Calculated properties

- wurtzite GaN [P63mc], Cd on Ga's site next to Fe on Ga's site, charge -1, spin 5/2, about Cs symmetry, nucleus: Cd with 4 N at 2.17 to 2.19 Å, part of the defect, 3.19 Å from the atom with the most spin: PBEsol on HSE06 geometries (remark: the isotropic part lacks core polarization) Fermi contact coupling constant of ¹¹¹Cd -9.54 MHz, axial hyperfine parameter b of ¹¹¹Cd (defined by A∥ = a + 2b) -2.51 MHz